Calculated properties

## NaCl-type MgSe
HSE06@PBE results
calculated band gap: 2.71 eV
measured: MgSe (zinc blende, F-43m): band gap = 4.05 eV (300 K)

## HfTi₂NbSi₄ in Pmmm, +2.4% biaxial strain in (001), no Poisson relaxation
DFT (r2SCAN) results
calculated band gap: 0.00 eV